DFT results

1. Na5AuCl4 (C2/m): HSE lattice parameter along the a axis 13.55 Å, unit-cell parameter b 4.005 Å, c 10.03 Å, ρ_calc 3.183 g/cm^3, ⟨dNN⟩ 2.804 Å, lattice angle β of the conventional cell 119.6 degrees
2. hexagonal Mg2PtSn (P63/mmc, No. 194): r²SCAN lattice parameter along the a axis 4.613 Å, c 8.458 Å, ρ_calc 7.723 g/cm^3, ⟨dNN⟩ 2.712 Å, minimum nearest-neighbour distance 2.663 Å